Calculated properties

Task: estimate the rVV10 result for Sr2CaBN3 (P4/mmm) (remark: doubtful: it includes the strain energy of another functional's geometry).
Answer: formation enthalpy -1.1 eV/atom

Q: What does PET-OMat-S (machine-learned potential) give for VNi6Cd (P4/mmm)?
A: The formation enthalpy is -0.1 eV/atom.

Task: estimate the DFT-PBEsol result for Ta2Co3Al (Cmmm).
Answer: formation enthalpy -0.3 eV/atom

Q: What does WC give for HfPtSi (F-43m) (remark: doubtful: it includes the strain energy of another functional's geometry)?
A: The formation enthalpy is -1.0 eV/atom.